{"compound": "B3P2N", "space_group": "Cmcm, No. 63", "method": "LDA", "remark": "doubtful: the cell and its end members may not have kept one structure", "energy of mixing from BN and BP in the P63/mmc structure [meV/atom]": 131.1}
{"compound": "B3PN2", "space_group": "Cmcm, No. 63", "method": "GFN1-xTB (tight binding)", "remark": "doubtful: the cell and its end members may not have kept one structure", "energy of mixing from BN and BP in the P63/mmc structure [meV/atom]": 194.8}
{"compound": "B6P5N", "space_group": "P-62m", "method": "rVV10", "remark": "doubtful: the cell and its end members may not have kept one structure", "energy of mixing from BN and BP in the P63/mmc structure [meV/atom]": 147.2}